When Sc4Au3Al (space group R-3m) is calculated with r2SCAN, the unscreened free-carrier plasma energy ħω_p is 3.72 eV, the smallest principal Drude plasma energy ħω_p is 2.84 eV, the energy of the lowest-lying plasmon is 12.58 eV, the solar absorptance at zero transmittance is 46 %, the visible light transmittance of a 10 nm film is 34 % and the width of the energy range where the principal components of Re ε differ in sign is 0.00 eV. When Mg4 Pd4 Pt5 (space group I4/m) is calculated with r2SCAN, the unscreened free-carrier plasma energy ħω_p is 3.88 eV, the smallest principal Drude plasma energy ħω_p is 3.75 eV, the plasmonic FOM (−Re ε/Im ε) at 633 nm is 0.45, the solar absorptance at zero transmittance is 34 %, the visible light transmittance of a 10 nm film is 22 % and the width of the energy range where the principal components of Re ε differ in sign is 0.00 eV. When Mg3Pt4B3 (space group I-43d) is calculated with r2SCAN, the unscreened free-carrier plasma energy ħω_p is 3.34 eV, the energy of the lowest-lying plasmon is 21.15 eV, the solar absorptance at zero transmittance is 49 %, the visible light transmittance of a 10 nm film is 19 % and the average interband ε₂ between 800 and 2500 nm is 20. We ran r2SCAN on ZrTaCu (space group P4/nmm) and found that its unscreened free-carrier plasma energy ħω_p is 4.98 eV, its smallest principal Drude plasma energy ħω_p is 3.48 eV, its energy of the lowest-lying plasmon is 18.40 eV, its solar absorptance at zero transmittance is 42 %, its visible light transmittance of a 10 nm film is 18 % and its width of the energy range where the principal components of Re ε differ in sign is 0.00 eV.